At the LAK level, tetragonal Ta2Mo2GeSi (No. 99) shows a formation energy of -0.2 eV per atom. According to LDA, monoclinic barium lead hafnium oxide (BaPbHf2O6) (No. 8) (remark: doubtful: it includes the strain energy of another functional's geometry) has a formation energy of -3.3 eV per atom. According to LDA, triclinic NaAlP2Se3S3 (No. 1) (remark: doubtful: it includes the strain energy of another functional's geometry) has a formation energy of -0.6 eV per atom. At the optB88-vdW level, tetragonal Rh2Ni4In2BC (No. 139) (remark: doubtful: it includes the strain energy of another functional's geometry) shows a formation energy of -0.1 eV per atom. According to rev-vdW-DF2, tetragonal CuGa3As2Se2 (No. 115) has a formation energy of -0.4 eV per atom. At the HSE level, monoclinic Ga2AlSbTe3 (No. 8) shows a formation energy of -0.4 eV per atom. At the BEEF-vdW level, Ta3CN2 (Ima2) (remark: doubtful: it includes the strain energy of another functional's geometry) shows a formation energy of -0.8 eV per atom. At the PET-OMAD-S (machine-learned potential) level, MgZn3SSe3 (Pmm2) shows a formation energy of -0.8 eV per atom. According to LAK, cubic barium lanthanum iron oxide (Ba2LaFeO6) (No. 225) (remark: not the ground state) has a formation energy of -2.7 eV per atom. According to GGA-PBEsol, Al3BN4 (P-43m) has a formation energy of -1.2 eV per atom. At the HSE level, tetragonal Ga7PSb6 (No. 119) shows a formation energy of -0.3 eV per atom. According to GGA-PBEsol, RbIrS2 (R-3m) has a formation energy of -0.4 eV per atom. According to SevenNet-l3i5+D3(BJ) (machine-learned potential), monoclinic calcium cadmium iodide (Ca2CdI6) (No. 12) has a formation energy of -1.6 eV per atom. According to AM05, orthorhombic intermetallic TaMoCo2 (No. 65) (remark: doubtful: it includes the strain energy of another functional's geometry) has a formation energy of -0.1 eV per atom. At the GGA-PBEsol level, cubic calcium tin oxide (Ca6SnO8) (No. 225) shows a formation energy of -2.8 eV per atom. According to r²SCAN, orthorhombic intermetallic ScTi3 (No. 63) has a formation energy of 0.1 eV per atom.